Computed values

| Compound | Space group | Case | Method | Remark | Result | experiment |
|---|---|---|---|---|---|---|
| ordered AlAs0.4Sb0.6 | R-3m | - | PBEsol | - | lowest optical phonon at the zone centre (negative if imaginary) 48.13 cm⁻¹ | - |
| BaSrGe2O6 | Fm-3m | - | PBEsol | - | lowest optical phonon at the zone centre (negative if imaginary) 71.45 cm⁻¹ | - |
| Ga2AlN2As | Cm | - | r²SCAN | - | lowest optical phonon at the zone centre (negative if imaginary) 110.7 cm⁻¹ | - |
| Pb2TeBr2 | R-3m | - | r2SCAN+rVV10 | - | lowest optical phonon at the zone centre (negative if imaginary) 41.02 cm⁻¹ | - |
| CoPd3 | P4/mmm | +2% biaxial strain in the (001) plane, other dimensions held | r²SCAN | - | lowest optical phonon at the zone centre (negative if imaginary) 93.26 cm⁻¹ | - |
| t-lanthanum orthoniobate | - | +1.6% biaxial strain in the (001) plane, other dimensions held | PBEsol | - | lowest optical phonon at the zone centre (negative if imaginary) 89.99 cm⁻¹; mean electronic relative permittivity 4.700; long-wavelength refractive index (mean over directions) 2.168; birefringence (extraordinary less ordinary index) -0.058 | unstrained LaNbO4 (C2/c): refractive index 2.105 (at 589 nm, middle principal value) |
| Cr4Ru | I4/m | - | PBEsol | - | lowest optical phonon at the zone centre (negative if imaginary) 158.5 cm⁻¹ | - |
| BaZnCd3 intermetallic | I4mm | on the lattice of BaZnIn3 | HISS | - | lowest optical phonon at the zone centre (negative if imaginary) 55.81 cm⁻¹ | - |
| ordered AlP0.25As0.75 | Pm | - | GFN1-xTB (tight binding) | - | lowest optical phonon at the zone centre (negative if imaginary) 45.96 cm⁻¹ | - |
| Pb2MgSn2S5 | R-3m | on the lattice of Pb2CdSn2S5 | PBEsol | - | lowest optical phonon at the zone centre (negative if imaginary) 35.56 cm⁻¹ | - |
| Hf4PdAg intermetallic | Cmmm | - | r²SCAN | - | lowest optical phonon at the zone centre (negative if imaginary) 46.44 cm⁻¹ | - |
| gallium chloride | P-1 | at 3 GPa | r2SCAN+D3(BJ) | doubtful | lowest optical phonon at the zone centre (negative if imaginary) 47.97 cm⁻¹ | - |
| Hf2Al intermetallic | P-62m | on the lattice of Ti2Al | r²SCAN | - | lowest optical phonon at the zone centre (negative if imaginary) 120.0 cm⁻¹ | - |
| rubidium tin cadmium telluride Rb2SnCd2Te4 | C2/m | - | PBEsol | - | lowest optical phonon at the zone centre (negative if imaginary) 34.84 cm⁻¹; mean electronic relative permittivity 8.314; long-wavelength refractive index (mean over directions) 2.884 | - |
| BaZnGe | P63/mmc | +1.6% biaxial strain in the (0001) plane | HSE06 | - | lowest optical phonon at the zone centre (negative if imaginary) 64.62 cm⁻¹ | - |
| delta-Pd2Al3 | - | -1% biaxial strain in the (11-20) plane | PET-OMat-S (machine-learned potential) | - | lowest optical phonon at the zone centre (negative if imaginary) 136.4 cm⁻¹ | - |